transition-state theory on r2SCAN+rVV10 run on organosilicate glass (SiCOH) with 25% of its bridges as Si-CH2-Si (Si32C16O48H32 model), reaction Si-O + H2 → Si-H + H-O of one molecule with one Si-O bond, single site chosen for a low-energy transition state: bond length 1.63 Å, Si under attack with 3 O and 1 C neighbors, departing O with 2 Si neighbors and a bond angle of 127° (remark: not checked against measurements; the glass is a bond-switching model; the highest of 2 saddles; no tunnelling or back reaction) finished: pre-exponential factor including the ZPE term at 25 °C (log10 of the value in s⁻¹) = 10.9, decadic logarithm of the rate coefficient in s⁻¹ for a molecule in the site neighbouring the bond at 400 °C = -7.2, log10 of the reaction rate per bond in s⁻¹ at 400 °C, in equilibrium with the gas at 1 bar = -11.5, pre-exponential factor including the ZPE term at 400 °C (log10 of the value in s⁻¹) = 10.9, decadic logarithm of the rate coefficient in s⁻¹ for a molecule in the site neighbouring the bond at 900 °C = 0.3, log10 of the reaction rate per bond in s⁻¹ at 900 °C, in equilibrium with the gas at 1 bar = -3.8
transition-state theory on r2SCAN+rVV10 run on hydrogenated amorphous silicon carbonitride (SiCN:H) with 39% H (modelled as Si36N22C28H54), reaction Si-N + H2S → Si-SH + H-N of one molecule with one Si-N bond, at one 1.75 Å bond picked as typical, with the attacked Si bonded to 1 N and 3 C, and the leaving N to 3 Si at angles of 119° and 143° to the bond (remark: not checked against measurements; the glass is a bond-switching model; no tunnelling or back reaction) finished: pre-exponential factor including the ZPE term at 25 °C (log10 of the value in s⁻¹) = 13.2, decadic logarithm of the rate coefficient in s⁻¹ for a molecule in the site neighbouring the bond at 400 °C = -4.0, log10 of the reaction rate per bond in s⁻¹ at 400 °C, in equilibrium with the gas at 1 bar = -10.4, pre-exponential factor including the ZPE term at 400 °C (log10 of the value in s⁻¹) = 12.5, decadic logarithm of the rate coefficient in s⁻¹ for a molecule in the site neighbouring the bond at 900 °C = 2.8, log10 of the reaction rate per bond in s⁻¹ at 900 °C, in equilibrium with the gas at 1 bar = -3.8
transition-state theory on r2SCAN+rVV10 run on hydrogenated amorphous silicon carbide (SiC:H) with 42% H (modelled as Si40C44H60), reaction Si-H + HCl → Si-Cl + H2 of one molecule with one Si-H bond, at one 1.51 Å bond picked as typical, with the attacked Si bonded to 1 H and 3 C, and the leaving H to 1 Si (remark: not checked against measurements; the glass is a bond-switching model; no tunnelling or back reaction) finished: pre-exponential factor including the ZPE term at 25 °C (log10 of the value in s⁻¹) = 12.2, decadic logarithm of the rate coefficient in s⁻¹ for a molecule in the site neighbouring the bond at 400 °C = 0.7, log10 of the reaction rate per bond in s⁻¹ at 400 °C, in equilibrium with the gas at 1 bar = -7.2, pre-exponential factor including the ZPE term at 400 °C (log10 of the value in s⁻¹) = 12.4, decadic logarithm of the rate coefficient in s⁻¹ for a molecule in the site neighbouring the bond at 900 °C = 5.8, log10 of the reaction rate per bond in s⁻¹ at 900 °C, in equilibrium with the gas at 1 bar = -1.7
transition-state theory on r2SCAN+rVV10 run on organosilicate glass (SiCOH) with one methyl group to three Si (modelled as Si30C10O55H30), reaction Si-O + H2O → Si-OH + H-O of one molecule with one Si-O bond, at one 1.64 Å bond picked for a low transition state, with the attacked Si bonded to 3 O and 1 C, and the leaving O to 2 Si at an angle of 124° to the bond (remark: not checked against measurements; the glass is a bond-switching model; no tunnelling or back reaction) finished: pre-exponential factor including the ZPE term at 900 °C (log10 of the value in s⁻¹) = 11.6
transition-state theory on r2SCAN+rVV10 run on borophosphosilicate glass with three B and two P to 14 Si (modelled as Si28B6P4O75), reaction Si-O + HF → Si-F + H-O of one molecule with one Si-O bond, at one 1.61 Å bond picked as typical, with the attacked Si bonded to 4 O, and the leaving O to 2 Si at an angle of 137° to the bond (remark: not checked against measurements; the glass is a bond-switching model; the highest of 2 saddles; rough, as the saddle's unstable mode wasn't resolved; no tunnelling or back reaction) finished: pre-exponential factor including the ZPE term at 900 °C (log10 of the value in s⁻¹) = 11.8
transition-state theory on r2SCAN+rVV10 run on porous OSG (SiCOH) network of composition Si27C18O45H54 with three Si atoms for every two methyl groups, reaction Si-O + HF → Si-F + H-O of one molecule with one Si-O bond, for a single site chosen for its low-energy product, bond length 1.63 Å, the Si under attack bound to 3 O and 1 C and the departing O to 2 Si at 138° to that bond (remark: not checked against measurements; the glass is a bond-switching model; the highest of 2 saddles; no tunnelling or back reaction) finished: pre-exponential factor including the ZPE term at 900 °C (log10 of the value in s⁻¹) = 12.0
transition-state theory on r2SCAN+rVV10 run on amorphous silicon oxyfluoride (SiOF) whose F atomic fraction is 7% (represented by Si36F8O68), reaction Si-F + HF → Si-F + HF of one molecule with one Si-F bond, at one 1.58 Å bond picked for a low transition state, with the attacked Si bonded to F at 1.58, O at 1.60, O at 1.61 and O at 1.61 Å, and the leaving F to Si at 1.58 Å, the 1st of 2 such (remark: not checked against measurements; the glass is a bond-switching model; no tunnelling or back reaction) finished: pre-exponential factor including the ZPE term at 25 °C (log10 of the value in s⁻¹) = 13.4, decadic logarithm of the rate coefficient in s⁻¹ for a molecule in the site neighbouring the bond at 400 °C = 1.9, log10 of the reaction rate per bond in s⁻¹ at 400 °C, in equilibrium with the gas at 1 bar = -1.6, pre-exponential factor including the ZPE term at 400 °C (log10 of the value in s⁻¹) = 12.6, decadic logarithm of the rate coefficient in s⁻¹ for a molecule in the site neighbouring the bond at 900 °C = 6.2, log10 of the reaction rate per bond in s⁻¹ at 900 °C, in equilibrium with the gas at 1 bar = 1.5
transition-state theory on r2SCAN+rVV10 run on amorphous SiOCN network in which 11% of the atoms are hydrogen (simulation cell Si40O40N18C10H14), reaction Si-C + HF → Si-F + H-C of one molecule with one Si-C bond, local environment of one typical 1.88 Å bond: 2 O, 1 N and 1 C around the attacked Si, 2 H and 2 Si around the departing C, with angles of 106°, 106° and 129° to the bond at the latter (remark: not checked against measurements; the glass is a bond-switching model; no tunnelling or back reaction) finished: pre-exponential factor including the ZPE term at 900 °C (log10 of the value in s⁻¹) = 12.8
transition-state theory on r2SCAN+rVV10 run on amorphous TiO2 network, reaction Ti-O + H2 → Ti-H + H-O of one molecule with one Ti-O bond, for one 1.87 Å Ti–O bond chosen for its low-energy transition state, attacked Ti coordinated by 5 O, leaving O by 3 Ti, Ti–O–Ti angles 101° and 124° to that bond (remark: not checked against measurements; a learned potential made the glass; other bonds change too; reducing the cations instead may be far more favourable; includes the molecule's move from another atom, where it may react more easily; the attacked bond doesn't fully break; no tunnelling or back reaction) finished: pre-exponential factor including the ZPE term at 25 °C (log10 of the value in s⁻¹) = 14.7, pre-exponential factor including the ZPE term at 400 °C (log10 of the value in s⁻¹) = 13.8, pre-exponential factor including the ZPE term at 900 °C (log10 of the value in s⁻¹) = 13.4
transition-state theory on r2SCAN+rVV10 run on amorphous SiN:H containing 20 at.% hydrogen (modeled as Si44N62H26), reaction Si-H + CH3OH → Si-OCH3 + H2 of one molecule with one Si-H bond, one bond (1.47 Å) selected as representative, nearest neighbors of the attacked Si: H 1.47 Å, N 1.70 Å, N 1.73 Å, N 1.78 Å, leaving H bonded to 1 Si (remark: not checked against measurements; the glass is a bond-switching model; no tunnelling or back reaction) finished: pre-exponential factor including the ZPE term at 900 °C (log10 of the value in s⁻¹) = 12.9
transition-state theory on r2SCAN+rVV10 run on amorphous La2Si2O7 network, reaction Si-O + H2O → Si-OH + H-O of one molecule with one Si-O bond, attack at Si with 4 O nearest neighbors, breaking a typical 1.64 Å bond to O, which has 1 Si and 2 La neighbors and bond angles of 95° and 118° with that bond (remark: not checked against measurements; a learned potential made the glass; other bonds change too; the highest of 3 saddles; includes the molecule's move from another atom, where it may react more easily; rough, as the saddle's unstable mode wasn't resolved; a higher saddle may lie on the way; no tunnelling or back reaction) finished: pre-exponential factor including the ZPE term at 25 °C (log10 of the value in s⁻¹) = 13.5, pre-exponential factor including the ZPE term at 400 °C (log10 of the value in s⁻¹) = 13.3, pre-exponential factor including the ZPE term at 900 °C (log10 of the value in s⁻¹) = 13.4
transition-state theory on r2SCAN+rVV10 run on amorphous SiO2, reaction Si-O + H2 → Si-H + H-O of one molecule with one Si-O bond, at one 1.62 Å bond picked for a low transition state, with the attacked Si bonded to 4 O, and the leaving O to 2 Si at an angle of 132° to the bond (remark: not checked against measurements; a learned potential made the glass; no tunnelling or back reaction) finished: pre-exponential factor including the ZPE term at 900 °C (log10 of the value in s⁻¹) = 10.8
transition-state theory on r2SCAN+rVV10 run on borosilicate glass with four B to 15 Si (modelled as Si30B8O72), reaction B-O + NH3 → B-NH2 + H-O of one molecule with one B-O bond, at one 1.36 Å bond picked as typical, with the attacked B bonded to 3 O, and the leaving O to 1 B and 1 Si at an angle of 125° to the bond (remark: not checked against measurements; the glass is a bond-switching model; no tunnelling or back reaction) finished: pre-exponential factor including the ZPE term at 25 °C (log10 of the value in s⁻¹) = 15.5, decadic logarithm of the rate coefficient in s⁻¹ for a molecule in the site neighbouring the bond at 400 °C = 1.5, log10 of the reaction rate per bond in s⁻¹ at 400 °C, in equilibrium with the gas at 1 bar = -1.0, pre-exponential factor including the ZPE term at 400 °C (log10 of the value in s⁻¹) = 14.1, decadic logarithm of the rate coefficient in s⁻¹ for a molecule in the site neighbouring the bond at 900 °C = 6.5, log10 of the reaction rate per bond in s⁻¹ at 900 °C, in equilibrium with the gas at 1 bar = 1.7
transition-state theory on r2SCAN+rVV10 run on amorphous SiO2 (OH/Si = 1/6, modeled as Si36O75H6), reaction Si-OH + H2O → Si-OH + H2O of one molecule with one Si-OH bond, at one 1.62 Å bond selected for a low transition-state energy, attacked Si coordinated by 4 O, leaving O by 1 H and 1 Si, Si–O–H angle 114° (remark: not checked against measurements; the glass is a bond-switching model; the highest of 2 saddles; no tunnelling or back reaction) finished: pre-exponential factor including the ZPE term at 900 °C (log10 of the value in s⁻¹) = 12.4
transition-state theory on r2SCAN+rVV10 run on PSG with a cation fraction P/(P + Si) of 1/9 (model Si32P4O74), reaction Si-O + HBr → Si-Br + H-O of one molecule with one Si-O bond, single typical site: bond length 1.62 Å, Si under attack with 4 O neighbors, departing O with 2 Si neighbors and a bond angle of 148° (remark: not checked against measurements; the glass is a bond-switching model; rough, as the saddle's unstable mode wasn't resolved; no tunnelling or back reaction) finished: pre-exponential factor including the ZPE term at 25 °C (log10 of the value in s⁻¹) = 11.6, decadic logarithm of the rate coefficient in s⁻¹ for a molecule in the site neighbouring the bond at 400 °C = 4.9, log10 of the reaction rate per bond in s⁻¹ at 400 °C, in equilibrium with the gas at 1 bar = -9.9, pre-exponential factor including the ZPE term at 400 °C (log10 of the value in s⁻¹) = 11.8, decadic logarithm of the rate coefficient in s⁻¹ for a molecule in the site neighbouring the bond at 900 °C = 7.9, log10 of the reaction rate per bond in s⁻¹ at 900 °C, in equilibrium with the gas at 1 bar = -3.6
transition-state theory on r2SCAN+rVV10 run on organosilicate glass (SiCOH) with CH3/Si = 1 (Si22C22O33H66 model), reaction Si-CH3 + H2O → Si-OH + CH4 of one molecule with one Si-CH3 bond, one representative site, d(Si–C) = 1.84 Å, attacked Si bound to 3 O + 1 C, leaving C to 3 H + 1 Si, ∠Si–C–X = 109°, 111°, 113° (remark: not checked against measurements; the glass is a bond-switching model; no tunnelling or back reaction) finished: pre-exponential factor including the ZPE term at 900 °C (log10 of the value in s⁻¹) = 13.2
transition-state theory on r2SCAN+rVV10 run on amorphous Si2N2O network, reaction Si-O + HBr → Si-Br + H-O of one molecule with one Si-O bond, single site chosen for a low-energy transition state: bond length 1.62 Å, Si under attack with 2 O and 2 N neighbors, departing O with 2 Si neighbors and a bond angle of 120° (remark: not checked against measurements; a learned potential made the glass; rough, as the saddle's unstable mode wasn't resolved; the attacked bond doesn't fully break; a higher saddle may lie on the way; no tunnelling or back reaction) finished: pre-exponential factor including the ZPE term at 25 °C (log10 of the value in s⁻¹) = 12.2, decadic logarithm of the rate coefficient in s⁻¹ for a molecule in the site neighbouring the bond at 400 °C = 9.2, log10 of the reaction rate per bond in s⁻¹ at 400 °C, in equilibrium with the gas at 1 bar = -2.3, pre-exponential factor including the ZPE term at 400 °C (log10 of the value in s⁻¹) = 12.2, decadic logarithm of the rate coefficient in s⁻¹ for a molecule in the site neighbouring the bond at 900 °C = 10.5, log10 of the reaction rate per bond in s⁻¹ at 900 °C, in equilibrium with the gas at 1 bar = 0.7